Calculated properties

- Si3N4/GaN system (polar GaN orientations), N atom (bonded to 4 Si at 1.72 to 1.92 Å; 3.6 Å into the amorphous Si3N4 from the interface at the N face (000-1) of GaN) in a stack: HSE06 ΔSCF (remark: atoms' shifts narrowly missed their lab check; one small model of the interface; includes this model's interface dipole) N 1s XPS peak shift toward higher binding energy from the average position inside the GaN 0.36 eV
- amorphous SiO2 with 4.1 OH per nm², N atom (in a molecule with no bond to the surface; bonded to H and 2 C) of intact adsorbed imidazole, coverage 0.69 per nm²: HSE06 ΔSCF on r²SCAN+rVV10 geometries (remark: not checked against measurements; one small patch, and a learned potential made the glass; the surface is metastable, as it has a lower form) core-level N 1s binding-energy shift (relative to N bonded to H and 2 C in gaseous imidazole) -0.25 eV
- hydroxylated (-111) face of monoclinic-phase HfO2 bearing 2.3 terminal and 2.3 bridging OH groups per square nanometer, N atom (in C3H9HfNO; bonded to 2 C and Hf) of the adsorbed product of the step (O)2Hf(NEtMe)2* + H2O → (O)2Hf(NEtMe)(OH)* + HNEtMe (earlier: Hf(NEtMe)4 binds at O-H and loses NEtMe as HNEtMe, then the grafted group loses NEtMe as HNEtMe to another O-H), coverage 0.76 per nm²: HSE06 ΔSCF on r²SCAN+rVV10 geometries (remark: not checked against measurements; the product may have lower forms) N 1s core-level shift relative to N bonded to 2 C and one Hf in gas-phase Hf(NEtMe)4 -0.08 eV
- Ru(0001) (clean surface), N atom (bonded to 2 C and Hf, and to Ru of the surface; one of 3 alike) of intact adsorbed Hf(NEtMe)4, coverage 0.63 per nm²: PBEsol ΔSCF on r²SCAN+rVV10 geometries (remark: not checked against measurements) core-level N 1s binding-energy shift (relative to N bonded to 2 C and Hf in gaseous Hf(NEtMe)4, after adding the adsorbate-free surface's work function) 0.99 eV
- β-Si3N4(0001) slab terminated by 6.0 NH2 and 6.0 NH per square nanometer of surface, N atom (in C4H15HfN4; bonded to H, N and Hf; accepting an H bond from N) of the adsorbed product of the step N-Hf(NMe2)3* + N2H4 → N-Hf(NMe2)2(NHNH2)* + HNMe2 (earlier: Hf(NMe2)4 binds at N-H and loses NMe2 as HNMe2), coverage 0.67 per nm²: HSE06 ΔSCF on r²SCAN+rVV10 geometries (remark: not checked against measurements; the product may have lower forms) N 1s binding energy shift relative to N bonded to 2 H and N in gas-phase N2H4 -3.96 eV
- wurtzite AlN (space group P63mc), Si on Al's site next to a vacancy of Al, charge -2, atom: N with 3 Al at 1.78 to 1.80 Å, 2.1 Å from the defect: HSE06 ΔSCF on r²SCAN geometries (remark: such values missed their lab check) N 1s core-level shift (CLS) referenced to the ideal bulk crystal -2.67 eV
- clean α-Al2O3(0001) slab, N atom (bonded to C and W, and to Al of the surface) of intact adsorbed W(NtBu)2(NMe2)2, coverage 0.73 per nm²: HSE06 ΔSCF on r²SCAN+rVV10 geometries (remark: not checked against measurements) core-level N 1s binding-energy shift (relative to N bonded to C and W in gaseous W(NtBu)2(NMe2)2) 0.83 eV